## ScRuPtSn (I-4m2), neutral ruthenium-on-scandium antisite defect, 32-atom simulation cell, with respect to the elemental phases
HSE06 results
remark: doubtful: it includes the strain energy of another functional's geometry
ΔE_f: 3.2 eV

## Ca2VO3 (Immm), neutral vanadium-on-calcium antisite defect, 36-atom simulation cell, with respect to the elemental phases
r2SCAN-L results
remark: doubtful: it includes the strain energy of another functional's geometry
ΔE_f: 2.5 eV

## Pd6ZnBi (P4/mmm), neutral bismuth vacancy, 32-atom simulation cell, with respect to the elemental phases
SevenNet-0 (machine-learned potential) results
ΔE_f: 2.1 eV

## Li2AgMnCl6 (P1), neutral lithium vacancy (site 2 of 2), 30-atom simulation cell, with respect to the elemental phases
r2SCAN results
ΔE_f: 3.8 eV

## MgNbZn2 (P4/mmm), neutral Mg-on-Nb antisite, 32-atom cell, from the pure elements
r2SCAN results
ΔE_f: 0.4 eV

## HfTiNi2Ge4 (P4mm), neutral nickel-on-hafnium antisite defect, 32-atom simulation cell, with respect to the elemental phases
HSE06 results
remark: doubtful: it includes the strain energy of another functional's geometry
ΔE_f: 2.6 eV

## wurtzite-stannite Cu2MnGeS4, neutral hydrogen interstitial, 32-atom simulation cell, with respect to the elemental phases
vdW-DF results
remark: doubtful: it includes the strain energy of another functional's geometry
ΔE_f: 0.8 eV

## PbSn5Se6 (C2/m), neutral tin vacancy (site 3 of 3), 36-atom simulation cell, with respect to the elemental phases
PBEsol results
ΔE_f: 0.9 eV

## VIr7 (Fm-3m), neutral nitrogen interstitial, Ir-rich limit, 32-atom supercell
LDA results
remark: doubtful: it includes the strain energy of another functional's geometry
ΔE_f: 0.7 eV

## WInO4 (Cmmm), neutral indium-on-tungsten antisite defect, 24-atom simulation cell, with respect to the elemental phases
r2SCAN results
ΔE_f: 0.4 eV

## Ti8Sn (I4/mmm), neutral titanium vacancy (next to 1 Sn and 11 Ti), Sn-rich limit, 27-atom supercell
BEEF-vdW results
remark: doubtful: it includes the strain energy of another functional's geometry
ΔE_f: 2.3 eV

## MnZnCr4S8 (F-43m), neutral S vacancy (next to 3 Cr and 1 Zn), 28-atom cell, from the pure elements
PBEsol results
ΔE_f: 3.5 eV

## ZnFePO5 (P-1), neutral interstitial iron, 32-atom simulation cell, with respect to the elemental phases
PBEsol results
ΔE_f: 0.5 eV

## La2Pt2Au (P4/mbm), neutral gold-on-lanthanum antisite defect, 30-atom simulation cell, with respect to the elemental phases
PET-OMat-S (machine-learned potential) results
ΔE_f: 2.4 eV

## CuZnCr4S8 (I-4m2), neutral copper-on-chromium antisite defect, 28-atom simulation cell, with respect to the elemental phases
PBEsol results
ΔE_f: 2.0 eV

## Sn3Ge4Si5 (P1), neutral Ge vacancy (site 1 of 4), 24-atom cell, from the pure elements
rev-vdW-DF2 results
remark: doubtful: it includes the strain energy of another functional's geometry
ΔE_f: 0.8 eV

## Ga6Al2P7Sb (P1), neutral gallium-on-phosphorus antisite defect (site 7 of 7), 32-atom simulation cell, with respect to the elemental phases
rev-vdW-DF2 results
remark: doubtful: it includes the strain energy of another functional's geometry
ΔE_f: 2.3 eV

## LaAl2Si2 (I4/mmm), neutral silicon-on-aluminum antisite defect, 45-atom simulation cell, with respect to the elemental phases
PBEsol results
ΔE_f: 0.8 eV

## Y3Co2Al9 (Immm), neutral Al vacancy (10-fold site), 28-atom cell, from the pure elements
PBEsol results
ΔE_f: 1.8 eV

## Hf2Ti2Al3 (Cmmm), neutral aluminum vacancy, 28-atom simulation cell, with respect to the elemental phases
mBEEF results
remark: doubtful: it includes the strain energy of another functional's geometry
ΔE_f: 2.7 eV

## MgScRh4 (F-43m), neutral magnesium vacancy, 24-atom simulation cell, with respect to the elemental phases
r2SCAN results
remark: doubtful: it includes the strain energy of another functional's geometry
ΔE_f: 2.8 eV

## Au2InSn2Sb (R3m), neutral gold-on-tin antisite defect (next to 4 Au, 3 Sb and 3 Sn), 24-atom simulation cell, with respect to the elemental phases
r2SCAN results
remark: doubtful
ΔE_f: -0.2 eV

## TiPt9Cu2 (P4/mmm), neutral platinum vacancy (site 4 of 4), 48-atom simulation cell, with respect to the elemental phases
MS-B86bl results
remark: doubtful: it includes the strain energy of another functional's geometry
ΔE_f: 2.0 eV

## CdHgZnTe3 (P3m1), neutral zinc-on-mercury antisite defect (site 1 of 2), 36-atom simulation cell, with respect to the elemental phases
PBEsol results
ΔE_f: -0.5 eV

## Sb2AsS2, neutral antimony vacancy (3-fold site) in a sheet, 30-atom simulation cell, with respect to the elemental phases
r2SCAN+SOC results
remark: doubtful: it includes the strain energy of another functional's geometry
ΔE_f: 2.1 eV

## SrZr2Pt2 (I4/mmm), neutral O interstitial, 25-atom cell, from the pure elements
PBEsol results
ΔE_f: -3.3 eV

## Lu2Si2O7 (P41212), neutral oxygen vacancy (site 2 of 4), 44-atom simulation cell, with respect to the elemental phases
MS1 results
remark: doubtful: the cell isn't fully relaxed
ΔE_f: 6.2 eV

## InGa4Al3N8 (Cm), neutral aluminum vacancy (site 2 of 3), 32-atom simulation cell, with respect to the elemental phases
r2SCAN+rVV10 results
remark: doubtful: it includes the strain energy of another functional's geometry
ΔE_f: 9.4 eV

## MnPdP (P31m), neutral phosphorus-on-manganese antisite defect, 27-atom simulation cell, with respect to the elemental phases
SCAN results
remark: doubtful: it includes the strain energy of another functional's geometry
ΔE_f: 2.6 eV

## Lu2AlNbO7 (Cm), neutral O vacancy (site 3 of 5), 33-atom cell, from the pure elements
r2SCAN+D3(BJ) results
ΔE_f: 6.4 eV

## ZrPd2P2 (P-3m1), neutral C interstitial, 30-atom cell, from the pure elements
r2SCAN+SOC results
ΔE_f: 2.8 eV

## Ga5AlN3Sb3 (Cm), neutral aluminum-on-antimony antisite defect (site 2 of 2), 36-atom simulation cell, with respect to the elemental phases
LAK results
remark: doubtful: it includes the strain energy of another functional's geometry
ΔE_f: 1.6 eV